Simulation summary

* InAlSe3, As substituting for Se (next to 3 Al) in a sheet, 8.33% As: DFT-HSE06 calculated gap between filled and empty levels 0.000 eV